Simulation summary

A surface Hf atom (bonded to 5 O, and to 2 F of the adsorbate; 0.4 Å below the adsorbate-free surface's top heavy atom) beside reacted XeF2 (split into Xe (on Hf) and 2 × F (on Hf)) on bare monoclinic HfO2(-111) (coverage 0.76 per nm²) was studied in r2SCAN ΔSCF on r2SCAN+rVV10 geometries (remark: its lab check passed, but had no case like this; other products may be lower; less sure for a transition metal in a compound), where its EB(Hf 4f7/2) − EB(substrate Hf 4f7/2) equals 0.04 eV, its initial-state Hf 4f7/2 chemical shift referenced to the substrate signal equals -0.28 eV and its Hf 4f7/2 core-level shift from the substrate line (final-state part only) equals 0.32 eV.